Simulation summary

Q: What does PBE+U give for cubic Ba2NiO6Se [Fm-3m, no. 225]?
A: The formation enthalpy is -2.04 eV per atom.

Task: estimate the PBE+U result for Cr2ZrO5 [Cmcm].
Answer: formation enthalpy -2.88 eV per atom

Task: estimate the PBEsol result for trigonal CN2NbW2 [P3m1, no. 156] (remark: doubtful: it includes the strain energy of another functional's geometry).
Answer: formation enthalpy -0.58 eV per atom

Q: What does PBE give for trigonal Cd2HgS2Se [P3m1, no. 156]?
A: The formation enthalpy is -0.45 eV per atom.

Q: What does PBE+D3(BJ) give for trigonal MoS8SnZr2 [P3m1, no. 156]?
A: The formation enthalpy is -1.08 eV per atom.

Task: estimate the PBE result for monoclinic O2Si [C2/c, no. 15].
Answer: formation enthalpy -2.81 eV per atom
When O2Si (phase not stated) is measured, the formation enthalpy is -910.7 kJ/mol (298 K).

Q: What does PET-OMat-S (machine-learned potential) give for monoclinic AlAs6Ga6Sb [Cm, no. 8]?
A: The formation enthalpy is -0.30 eV per atom.

Task: estimate the PBE+U result for monoclinic Mn3O8P2 [P21/c, no. 14].
Answer: formation enthalpy -2.55 eV per atom
Experimentally, Mn3O8P2 (phase not stated) has a formation enthalpy of -771 kcal/mol, or -2.57 eV/atom (298 K, precipitated).

Task: estimate the PBEsol result for VMnAlC [P3m1] (P3m1 order with 17% unlike pairs) (remark: doubtful: it includes the strain energy of another functional's geometry).
Answer: formation enthalpy -0.40 eV per atom

Task: estimate the PET-OMAD-S (machine-learned potential) result for C15 MgZn2 [Fd-3m, no. 227].
Answer: formation enthalpy -0.14 eV per atom
Measurements on MgZn2 (ε) find a formation enthalpy of -32.7 kJ/mol, or -0.113 eV/atom.

Task: estimate the LDA result for tetragonal ordered Hf0.25Zr0.75O2 [P-42m, no. 111] (remark: doubtful: it includes the strain energy of another functional's geometry).
Answer: formation enthalpy -3.87 eV per atom

Task: estimate the PET-OMAD-S (machine-learned potential) result for cubic MoNbV4 [F-43m, no. 216].
Answer: formation enthalpy -0.01 eV per atom

Task: estimate the PW91 result for monoclinic Pb2STe3Zn2 [Pm, no. 6] (remark: doubtful: it includes the strain energy of another functional's geometry).
Answer: formation enthalpy -0.39 eV per atom

Task: estimate the r²SCAN result for SnSi2O6 [C222].
Answer: formation enthalpy -2.46 eV per atom

Task: estimate the PBE result for tetragonal Ge2S3Sn [I4/mmm, no. 139].
Answer: formation enthalpy -0.27 eV per atom

Task: estimate the PBE+U result for trigonal AgCrF6Li [P-31c, no. 163].
Answer: formation enthalpy -2.48 eV per atom

Task: estimate the r²SCAN result for hexagonal BaCuP [P63/mmc, no. 194] (remark: doubtful: it includes the strain energy of another functional's geometry).
Answer: formation enthalpy -0.85 eV per atom

Task: estimate the MACE-MPA-0 (machine-learned potential) result for TaMoS3Se [P3m1] (remark: doubtful: it includes the strain energy of another functional's geometry).
Answer: formation enthalpy -0.86 eV per atom

Task: estimate the LDA result for monoclinic AlBiGa2P4 [Pm, no. 6] (remark: doubtful: it includes the strain energy of another functional's geometry).
Answer: formation enthalpy -0.15 eV per atom

Q: What does PBEsol give for cubic ordered Ge0.5Si2.5N4 [F-43m, no. 216]?
A: The formation enthalpy is -1.04 eV per atom.

Q: What does PBEsol give for trigonal Cd2HgS4Zn [P3m1, no. 156] (remark: doubtful: it includes the strain energy of another functional's geometry)?
A: The formation enthalpy is -0.55 eV per atom.

Task: estimate the PBEsol result for tetragonal ordered Mg0.2Zn0.8O [I-4m2, no. 119].
Answer: formation enthalpy -1.73 eV per atom

Task: estimate the PBEsol result for tetragonal Al5NiTa2Ti2 [P4mm, no. 99].
Answer: formation enthalpy -0.40 eV per atom

Q: What does PBEsol give for monoclinic As4BaLaPd4 [C2/m, no. 12]?
A: The formation enthalpy is -0.86 eV per atom.